{"compound": "bare Cu(100)", "system": "band of the rock of CH3 bonded to N (the highest in wavenumber of 4 such; one mode per cell) at the reacting site after the step SiMe3(NMe2) → SiMe3* + NMe2*, 1.0 nm² cell", "method": "r2SCAN+rVV10", "remark": "not checked against measurements; the product may have lower forms", "IR intensity per cell with the field normal to the surface [km/mol]": 1.9}
{"compound": "H-capped Si(110) (one H per top Si) after extra H uptake of 6.4 per nm²", "system": "recoil ejection of SiH3 from the surface, T = 0 K, supercell area 1.25 nm², one trajectory following a 5.11 eV outward normal recoil of the whole SiH3 species, with its Si atom 1.36 Å deeper than the topmost atom and 1 Si–Si bond to the surface", "method": "r2SCAN molecular dynamics", "potential energy change at 9.19 fs [eV]": 0.49, "potential energy change at 19.71 fs [eV]": 1.28, "potential energy change at 31.65 fs [eV]": 1.96, "potential energy change at 44.49 fs [eV]": 2.51, "potential energy change at 62.03 fs [eV]": 3.05, "potential energy change at 84.03 fs [eV]": 3.59}
{"compound": "Ta2AlC", "space_group": "#194", "system": "In interstitial", "method": "optB86b-vdW on r2SCAN geometries", "remark": "not checked against measurements; it pushes an atom of Al off its site", "E_sol(In) vs. bulk In [eV]": 2.78}
{"compound": "amorphous multicomponent oxide with In, Ga and Zn cations in a mole ratio of 2:1:2", "system": "O atom (bonded to 1 In and 2 Zn at 1.86 to 2.10 Å), no defects, quench #6", "method": "LAK on r2SCAN geometries", "remark": "such values missed their lab check; a learned potential made the glass", "C_Q (e²qQ/h) of ¹⁷O [MHz]": 3.02}